r2SCAN on r2SCAN+rVV10 geometries predicts that a surface Ir atom (bonded to H and 12 Ir; 3.5 Å below the adsorbate-free surface's top heavy atom) beside reacted Ta(NMe2)5 (split into C10H28N5Ta (on Ir and O) and 2 × H (on Ir)) on Ir(111) with one fcc-bound O atom per four top-layer Ir atoms (2×2 periodicity) (at a coverage of 0.98/nm²) (remark: other products may be lower) has a ground-state partial charge on Ir from Bader analysis of 0.06 e and a net Bader charge of the core-ionized iridium atom, core-hole charge included of -0.10 e.